- amorphous SiO2 with 4.1 OH per nm², reaction [C2F3O2]* + MoO2Cl2 → Cl* + [C2F3O2]MoO2Cl at a full inhibitor layer of CF3COOH (bound by CF3COOH + OH* → C2O2F3* + H2O; 3.4 per nm²), 1.45 nm² cell: r2SCAN+rVV10 (remark: one patch of a glass that a learned potential made; the slab has a lower form) Bader charge of the reacting Si atom at the transition state 3.26 e, Bader charge of the reacting O atom at the transition state -1.25 e, Bader charge of the reacting Mo atom at the transition state 2.54 e, Bader charge of the reacting Cl atom at the transition state -0.66 e